Calculated properties

crystal & symmetry & system & method & work function [eV] \\
\hline
IrIn$_6$ (102) surface & P4/mmm & - & DFT (r2SCAN) & 4.0 \\
AlB2-type yttrium diboride (11-21) surface & - & - & r2SCAN+rVV10 & 2.6 \\
BaPd$_3$Ag$_2$ (201) surface & Cmmm & - & DFT (r2SCAN) & 3.7 \\
Ta4GaB & P4/mcc & (102) surface & DFT (r2SCAN) & 4.3 \\
ZrRhCu$_2$ (116) surface & I4/mmm & - & r2SCAN+rVV10 & 4.1 \\
Ru$_3$Ir$_7$ (310) surface & C2/m & - & DFT (r2SCAN) & 5.1 \\
La$_2$InTe (010) surface & Cmcm & - & r2SCAN+rVV10 & 3.3 \\
LaNiSi2 & Cmcm & (101) surface, no spin & DFT (r2SCAN) & 3.8 \\
LaTa$_2$N$_4$ (130) surface & Cmcm & - & DFT (r2SCAN) & 2.1 \\
Zr$_3$Si (130) surface & P4$_2$/n & - & DFT-PBEsol & 3.7 \\
β-molybdenum diboride (10-14) surface & - & - & r2SCAN+rVV10 & 4.8 \\
Zr$_6$PtSn (312) surface & Pm-3 & - & DFT (r2SCAN) & 3.4 \\
Y$_4$Zn$_3$In (01-18) surface & R-3m & - & DFT (r2SCAN) & 3.6 \\
Zr$_4$RuPd (102) surface & P4/mmm & - & DFT (r2SCAN) & 3.9 \\
Nb$_3$WMo$_6$ (10-2) surface & P2$_1$/m & - & DFT (r2SCAN) & 4.5 \\
Ni$_3$Si$_4$ (10-14) surface & R-3m & treated as non-magnetic & DFT (r2SCAN) & 4.8 \\